Computed values

| compound | case | theory | remark | result |
|---|---|---|---|---|
| SiI3CH2CHCH2 adsorbed on Co/Si-terminated CoSi2(110) | - | rev-vdW-DF2 | - | shortest C-Si distance (adsorbate C, surface Si) 1.93 Å; shortest I-Co distance (adsorbate I, surface Co) 2.68 Å; longest C–C bond in the adsorbed species 1.53 Å; C–Si bond distance in the adsorbate 1.88 Å; largest Si-I bond length inside the adsorbate 2.54 Å |
| cyclo[CH(SiCl3)CHCHCHCH] adsorbed on Mo/Si-terminated tetragonal MoSi2(110) | - | rev-vdW-DF2 | some starts fell apart, so it may be short-lived | shortest C-Si distance (adsorbate C, surface Si) 1.95 Å; shortest C-Mo distance (adsorbate C, surface Mo) 2.35 Å; largest Cl-Si bond length inside the adsorbate 2.06 Å; Si–C bond distance in the adsorbate 1.87 Å; longest C–C bond in the adsorbed species 1.55 Å |
| C2 adsorbed on Ni-terminated δ-Ni2Si(100) (axes b < a < c) precovered with 19.1 Si per nm² | 1.05 nm² cell | rev-vdW-DF2 | the surface itself rearranges; the layer rearranges into a lower form than its reference; an adsorbed state may be short-lived | shortest C-Si distance (adsorbate C, surface Si) 1.83 Å; d(C–C) in the adsorbate 1.46 Å |
| atomic C adsorbate on the Si termination of NbSi2(10-12) after preadsorption of O to an areal density of 11.7 atoms/nm² | 1.53 nm² cell | rev-vdW-DF2 | the surface itself rearranges; the layer has a lower arrangement that the search missed; may include a further rebuilding of the surface | shortest C-Si distance (adsorbate C, surface Si) 1.80 Å; shortest C-Nb distance (adsorbate C, surface Nb) 2.09 Å |